First-principles data

With DD-PBE0 on HSE06 geometries, we obtain for a Co_Zr center in monoclinic ZrO2 (charge -1, spin 2, about C1 symmetry, nucleus: Zr with 7 O at 2.05 to 2.29 Å, 3.82 Å from the atom with the most spin) (remark: hardly checked against measurements for such a metal; the isotropic part lacks core polarization) an axial ⁹¹Zr hyperfine coupling b (A∥ = a + 2b) of -0.73 MHz.